First-principles data

monoclinic HfO₂(1̄11) ALD starting surface with 2.3 terminal hydroxyls and 2.3 bridging hydroxyls (OH) per nm², reaction O-H* + Hf(NMe2)4 → O-Hf(NMe2)3* + HNMe2 (first ligand exchange), 1.31 nm² surface cell / r2SCAN+rVV10 / Bader charge of the reacting Hf atom at the transition state 2.55 e / Bader charge of the reacting N atom at the transition state -1.19 e